At the GGA-PBE level, Co2CrSi Heusler alloy shows a bulk modulus B of 226 GPa.

According to GGA-PBEsol, K2BiNbO6 (P4/mmm) (remark: doubtful) has an average DOS within approximately ±0.2 eV of the Fermi level of 0.154 states/eV per atom.

At the LAK level, Ge3Pb (P-6m2) (remark: doubtful: it includes the strain energy of another functional's geometry) shows an enthalpy of formation of 0.2 eV atom⁻¹.

According to GGA-PBEsol, Ge11Si (Cm) (-0.5% biaxial strain in the (010) plane) has a lattice parameter a of 17.30 Å, a b-axis length of 4.023 Å, a cell length c of 7.984 Å, a crystallographic density D_x of 5.079 g/cm³, a mean NN distance of 2.434 Å and a minimum distance from Si to its nearest neighbors of 2.405 Å.

At the GFN1-xTB (tight binding) level, SiGe (R-3m) (+1% biaxial strain in the (10-10) plane) (remark: doubtful: the gap is so narrow that the bands may be crossed or inverted) shows a calculated direct gap E_g,dir of 0.048 eV.

At the r²SCAN level, In4PSb3 (Pmm2) shows a G_Hill of 24.73 GPa, a Young's modulus E in the Hill approximation of 63.31 GPa, a Voigt-Reuss-Hill Poisson ratio ν_VRH of 0.280, an estimated Vickers hardness (empirical correlation) of 3.733 GPa, a polycrystalline longitudinal elastic wave velocity v_l of 3.857 km/s and a transverse wave speed c_T in a polycrystalline solid of 2.132 km/s.

According to GGA-PBE, AuNb6Pt (Pm-3) (-2.4% biaxial strain in the (001) plane, other dimensions held) has an average DOS within approximately ±0.2 eV of the Fermi level of 1.175 states/eV per atom, a strain energy E_s of 34.16 meV atom⁻¹ and a ⟨σ_∥⟩ (tension positive) of -13.07 GPa.

At the GGA-PBE level, KAlSTe (Pmm2) shows an enthalpy of formation of -0.9 eV atom⁻¹.

At the GGA-PBE level, Sr3HfTi2O9 (P4/mmm) (at 8 GPa) shows a calculated electronic band gap of 1.9 eV.

According to GGA-PBEsol, C3Hf2Ta (I4/mmm) has a volume of 12 Å³ per atom.

When MnTe (α, NiAs type, P63/mmc) is measured, the density is 6.08 g/cm³ (293 K, X-ray unit cell volume). At the DFT-LDA level, MnTe (manganese monotelluride) (P63/mmc) shows a lattice parameter a of 3.957 Å, a cell length c of 5.095 Å, a crystallographic density D_x of 8.775 g/cm³, a mean NN distance of 2.581 Å, a minimum distance from Mn to its nearest neighbors of 2.547 Å and a d_max from Mn to its first coordination shell of 2.616 Å.

At the MACE-MPA-0+D3(BJ) (machine-learned potential) level, O2SnZn (Imma) shows an enthalpy of formation of -1.3 eV atom⁻¹.